First-principles data

Within DFT-PBEsol, LiSeTeY (P3m1, No. 156) is found to have a formation energy of -1.5 eV/atom.
As4SSe (Pc, No. 7) was studied in rev-vdW-DF2, where its formation energy equals 0.0 eV/atom.
Pb4SSeTe2 (P2/m, No. 10) was studied in optB88-vdW, where its formation energy equals -0.6 eV/atom.
Within rSCAN, CuPt intermetallic (Pm-3m, No. 221) (remark: doubtful: it includes the strain energy of another functional's geometry) is found to have a formation energy of -0.1 eV/atom.
Cu4InBi intermetallic (F-43m, No. 216) was studied in PET-OMat-S (machine-learned potential), where its formation energy equals 0.1 eV/atom.
Within DFT-r2SCAN, Cl2F2PbSn (P4mm, No. 99) is found to have a formation energy of -1.9 eV/atom.
BGaInN3 (P3m1, No. 156) was studied in revPBE (remark: doubtful: it includes the strain energy of another functional's geometry), where its formation energy equals 0.2 eV/atom.
cubic BiFeO3 was studied in LAK (remark: doubtful: it includes the strain energy of another functional's geometry), where its formation energy equals -1.3 eV/atom.